DFT results

formula; space group; functional; result; lab value
Se1 Sn2 Te1; R-3m; GGA-PBEsol; "mass per unit volume 6.479 g cm⁻³; average nearest-neighbour interatomic distance 3.020 Å; lattice parameter along the a axis 4.324 Å; c 21.08 Å; mean Sn-site bond distance (CN = 6) 3.054 Å"; -
CoNi3Sn4; R3; GGA-PBE; "mass per unit volume 9.033 g cm⁻³; average nearest-neighbour interatomic distance 2.650 Å; lattice parameter along the a axis 7.169 Å; c 8.794 Å; mean Sn-site bond distance (CN = 13) 2.915 Å"; -
Ge1 Nb1 Si1 W1; Pmm2; r²SCAN; "mass per unit volume 9.860 g cm⁻³; average nearest-neighbour interatomic distance 2.570 Å; lattice parameter along the a axis 3.063 Å; length of lattice vector b 7.491 Å; c 5.541 Å; mean Nb-site bond distance (CN = 12) 2.887 Å"; -
Ba2ZrRuO6; P4/mmm; r²SCAN; "mass per unit volume 6.706 g cm⁻³; average nearest-neighbour interatomic distance 2.199 Å; lattice parameter along the a axis 4.119 Å; c 8.216 Å; mean Ba-site bond distance (CN = 12) 2.910 Å"; -
Al3 O9 Sc2 Y1; Cmmm; GGA-PBE; "mass per unit volume 4.496 g cm⁻³; average nearest-neighbour interatomic distance 1.932 Å; lattice parameter along the a axis 5.193 Å; length of lattice vector b 15.64 Å; c 3.671 Å; mean Sc-site bond distance (CN = 12) 2.588 Å"; -
ScInSn; F-43m; GGA-PBE; "mass per unit volume 5.571 g cm⁻³; average nearest-neighbour interatomic distance 2.998 Å; lattice parameter along the a axis 6.925 Å; mean In-site bond distance (CN = 8) 2.998 Å"; -
Cu; -; GGA-PBE; "mass per unit volume 8.905 g cm⁻³; average nearest-neighbour interatomic distance 2.559 Å; mean Cu-site bond distance (CN = 12) 2.559 Å"; density 8.96 g/cm³ (cubic, 298 K)
Fe7 Mn1; P-6m2; GGA-PBEsol; "mass per unit volume 9.390 g cm⁻³; average nearest-neighbour interatomic distance 2.379 Å; lattice parameter along the a axis 2.432 Å; c 15.39 Å; mean Mn-site bond distance (CN = 12) 2.412 Å"; -
ThCr2Si2-type PrCo2Si2; -; GGA-PBE; "mass per unit volume 6.836 g cm⁻³; average nearest-neighbour interatomic distance 2.444 Å; lattice parameter along the a axis 3.927 Å; c 9.924 Å; mean Co-site bond distance (CN = 4) 2.288 Å"; -
In7AlN7As; Pm; r²SCAN; "mass per unit volume 6.424 g cm⁻³; average nearest-neighbour interatomic distance 2.124 Å; lattice parameter along the a axis 6.236 Å; length of lattice vector b 3.522 Å; c 11.98 Å; lattice parameter β (conventional cell) 99.61 degrees"; -
PtAgGa4; P4/mmm; GGA-PBE; "mass per unit volume 8.118 g cm⁻³; average nearest-neighbour interatomic distance 2.643 Å; lattice parameter along the a axis 4.231 Å; c 6.648 Å; mean Ga-site bond distance (CN = 10) 2.938 Å"; -
Ge1 Ni3 Pd1 Si3; Pm; DFT-LDA; "mass per unit volume 7.235 g cm⁻³; average nearest-neighbour interatomic distance 2.289 Å; lattice parameter along the a axis 5.252 Å; length of lattice vector b 3.357 Å; c 5.720 Å; lattice parameter β (conventional cell) 90.44 degrees"; -